First-principles data

pair of neutral Rh and Bi atoms in vacuum, energetically most favorable electronic state identified by scalar-relativistic r²SCAN -> HOMO energy at 0.4 Å -5.25 eV, HOMO energy at 0.45 Å -5.49 eV, HOMO energy at 0.5 Å -5.14 eV, HOMO energy at 0.6 Å -3.18 eV, HOMO energy at 0.7 Å -3.18 eV, HOMO energy at 0.8 Å -4.17 eV
post-reaction complex of the ligand exchange CrO2Cl2 + AlH3 → CrH(O)2Cl + AlH2Cl in the gas phase, 2S+1 = 1 by ωB97X-D3(BJ) -> interatomic distance R(Cr-Cl) for the bond cleaved during the reaction 4.05 Å, Cr–Cl Mayer BO (bond cleaved in the reaction) 0.00, interatomic distance R(Al-H) for the bond cleaved during the reaction 3.12 Å, Al–H Mayer BO (bond cleaved in the reaction) 0.00, Cr–H separation for the bond created by the reaction 1.54 Å, Mayer bond order (MBO) of the Cr–H bond created during the reaction 0.72
gas-phase dissociative ionization e⁻ + Sn(OH)(dmamp) → Sn(OH)⁺ + dmamp + 2 e⁻, dmamp: 1-dimethylamino-2-methyl-2-propoxo by r²SCAN-D4//ωB97X-D3(BJ) (remark: not checked against measurements) -> thermochemical reaction threshold ΔE(0 K) 10.67 eV
V_O filled by two H in amorphous In-Ga-Zn-O, In:Ga:Zn = 2:3:1, Fermi level at the conduction-band minimum, relative to ½O2 and ½H2 by HSE06 (relaxed in HSE06) (remark: a learned potential made the glass; not checked against measurements) -> std. dev. of formation energy over sites, q = +2 0.54 eV, std. dev. of formation energy over sites, q = 0 0.41 eV
amorphous Al2O3 with 7.2 OH per nm², reaction C3H9OSi* + H* → C3H10OSi at a full inhibitor layer of hexamethyldisilazane (bound by SiMe3(NHSiMe3) + H* → SiC3H9* + SiC3H11N; 2.7 per nm²), 1.11 nm² cell by r²SCAN+rVV10 (remark: this method missed its lab check on layers' densities and losses; one patch of a glass that a learned potential made; the slab has a lower form) -> barrier height 0.47 eV, reaction energy to the adsorbed products 0.30 eV, ΔE_rxn to the separated products 1.41 eV, E_des of the gaseous product 1.11 eV
homogeneous gas reaction SiHCl3 + SiF2 → SiHF2SiCl3 (bond insertion) by transition-state theory with Eckart tunneling on PW6B95-D3(BJ)//ωB97X-D3(BJ) (remark: the same calculation in ωB97M-V missed its lab check on rates; may be far slower at low pressure) -> log10 of the bimolecular rate constant in cm³/(molecule·s) at 100 °C (high-pressure limit) -30.0, log10 of the bimolecular rate constant in cm³/(molecule·s) at 200 °C (high-pressure limit) -26.7, log10 of the bimolecular rate constant in cm³/(molecule·s) at 300 °C (high-pressure limit) -24.5, log10 of the bimolecular rate constant in cm³/(molecule·s) at 400 °C (high-pressure limit) -22.9
GaInO4Zn (R3m), Ar_i center by r²SCAN with HSE06 band edges (remark: the carriers may be the host's own; a lower state may be missing; the host's gap may be too narrow; the carriers probably lie mostly on the host's atoms) -> (2+/0) level relative to the valence band maximum 1.91 eV, (2+/0) level's depth below the conduction band minimum 1.12 eV
wurtzite GaN with Ca on 33.3% of the cation sites and Ta on 16.7% of the cation sites, stress-free, one quasi-random Ga24Ca16Ta8N48 cell, single domain by DFT (PBEsol) (remark: not checked against measurements; functionals disagree widely) -> piezoelectric constant e33 1.19 C/m²